First-principles data

When a 2D form of GeSe is calculated with DFT (PBEsol), the ionization potential (IP) is 4.59 eV.

When the (110) face of W₄Mo intermetallic (C2/m) (8.5 Å thick film) is calculated with optB88-vdW, the WF is 4.62 eV.